Calculated properties

At the r²SCAN level, an O atom (bonded to 1 In and 3 Zn; 3.54 Å from the defect) at an O vacancy (charge +2; the missing O was bonded to 2 Ga and 1 Zn; nearest metals Zn at 1.8 Å, Ga at 2.2 Å, Ga at 2.3 Å, Zn at 2.9 Å and Zn at 3.4 Å) in InGaZnO4 in the amorphous state (remark: such values missed their lab check; a learned potential made the glass) shows a quadrupole coupling C_Q of ¹⁷O of 3.27 MHz and a field-gradient asymmetry η of 0.61.

At the r²SCAN level, an O atom (neighbours Zn at 1.95 Å (which has 4 O), Zn at 2.03 Å (4 O), Zn at 2.10 Å (4 O), In at 2.12 Å (4 O); 2.12 Å from the defect) at an O vacancy (charge +2; the missing O was bonded to 2 In and 2 Zn; nearest metals Zn at 2.0 Å, Zn at 2.4 Å, In at 2.4 Å, In at 2.7 Å and Zn at 3.0 Å) in a-InGaZnO (In:Ga:Zn = 5:1:6) (remark: such values missed their lab check; a learned potential made the glass) shows a quadrupole coupling C_Q of ¹⁷O of -1.49 MHz and a field-gradient asymmetry η of 0.10.

According to r²SCAN, an O atom (bonded to 1 Ga and 3 Zn; to 1 Ga and 2 Zn without the defect; 3.81 Å from the defect) at an O vacancy holding one H (charge +1; as H on metal; the missing O was bonded to 1 Ga and 3 Zn; nearest metals Ga at 1.7 Å, Zn at 2.1 Å, Zn at 2.1 Å, Zn at 2.3 Å and Ga at 3.0 Å) in amorphous In-Ga-Zn oxide (In:Ga:Zn = 1:3:2) (remark: such values missed their lab check; a learned potential made the glass) has a quadrupole coupling C_Q of ¹⁷O of -3.68 MHz and a field-gradient asymmetry η of 0.80.

According to LAK on r2SCAN geometries, an O atom (bonded to 1 In, 1 Ga and 1 Zn at 1.79 to 2.05 Å) in a-InGaZnO (In:Ga:Zn = 1:2:1) (pristine, quenched model 4) (remark: such values missed their lab check; a learned potential made the glass) has a quadrupole coupling C_Q of ¹⁷O of 4.57 MHz.

According to r²SCAN, an O atom (bonded to 2 In, 1 Ga and 1 Zn at 1.88 to 2.39 Å) in a-InGaZnO (In:Ga:Zn = 3:1:2) (pristine, quenched model 5) (remark: such values missed their lab check; a learned potential made the glass) has a quadrupole coupling C_Q of ¹⁷O of 3.70 MHz and a field-gradient asymmetry η of 0.70.

According to r2SCAN with semicore states, an O atom (bonded to 2 Ga and 1 Zn at 1.81 to 1.99 Å) in amorphous In-Ga-Zn oxide (In:Ga:Zn = 2:2:1) (defect-free, quenched sample 8) (remark: such values missed their lab check; a learned potential made the glass) has a quadrupole coupling C_Q of ¹⁷O of 5.03 MHz.

According to r²SCAN, an O atom (bonded to 4 Zn; 2.68 Å from the defect) at interstitial H (charge -1; as H on metal; nearest metals Zn at 1.6 Å, Zn at 1.8 Å, Zn at 1.9 Å, Zn at 3.3 Å and Zn at 3.4 Å) in non-crystalline Ga-Zn oxide of metal composition Ga:Zn = 1:5 (remark: such values missed their lab check; a learned potential made the glass; usually not the lowest form at this charge) has a quadrupole coupling C_Q of ¹⁷O of 1.71 MHz and a field-gradient asymmetry η of 0.69.

At the HSE06 on r2SCAN geometries level, an O atom (bonded to 4 In; 3.10 Å from the defect) at interstitial H (charge -1; as H on metal; nearest metals In at 1.8 Å, In at 1.9 Å, Zn at 3.1 Å, In at 3.3 Å and Ga at 3.3 Å) in a-InGaZnO (In:Ga:Zn = 4:1:1) (remark: such values missed their lab check; a learned potential made the glass; usually not the lowest form at this charge) shows a quadrupole coupling C_Q of ¹⁷O of 2.63 MHz.

At the r2SCAN with semicore states level, an O atom (bonded to 4 In at 2.11 to 2.18 Å) in amorphous In2O3 (defect-free, quenched sample 1) (remark: such values missed their lab check; a learned potential made the glass) shows a quadrupole coupling C_Q of ¹⁷O of 3.07 MHz.

According to HSE06 on r2SCAN geometries, an O atom (bonded to 1 In and 3 Zn; 3.45 Å from the defect) at interstitial H (charge +1; as a hydroxyl; nearest metals Zn at 2.5 Å, Zn at 2.5 Å, Zn at 2.6 Å, Zn at 2.6 Å and Zn at 2.6 Å) in non-crystalline In-Zn oxide of metal composition In:Zn = 1:3 (remark: such values missed their lab check; a learned potential made the glass; includes a lasting rearrangement of the glass) has a quadrupole coupling C_Q of ¹⁷O of 1.83 MHz.

At the HSE06 on r2SCAN geometries level, an O atom (neighbours Zn at 1.91 Å (which has 4 O), Zn at 1.97 Å (4 O), Zn at 2.07 Å (4 O), In at 2.20 Å (5 O); 2.55 Å from the defect) at interstitial H (charge -1; as H on metal; nearest metals Zn at 1.7 Å, In at 1.8 Å, Zn at 2.5 Å, In at 2.8 Å and Zn at 3.3 Å) in amorphous In-Zn oxide (In:Zn = 1:1) (remark: such values missed their lab check; a learned potential made the glass; usually not the lowest form at this charge) shows a quadrupole coupling C_Q of ¹⁷O of -2.68 MHz and a field-gradient asymmetry η of 0.39.

At the HSE06 on r2SCAN geometries level, an O atom (bonded to 1 Ga and 2 Zn; 3.46 Å from the defect) at interstitial H (charge -1; as a hydroxyl; nearest metals Zn at 2.4 Å, Ga at 2.5 Å, Zn at 3.0 Å, In at 3.2 Å and Ga at 3.3 Å) in a-InGaZnO (In:Ga:Zn = 4:2:3) (remark: such values missed their lab check; a learned potential made the glass; it may ionize in a larger cell; metals trap two of the electrons, and in HSE06 such forms are almost never as stable as charge +1; includes a lasting rearrangement of the glass; the sign means little, as η is near 1) shows a quadrupole coupling C_Q of ¹⁷O of 5.40 MHz.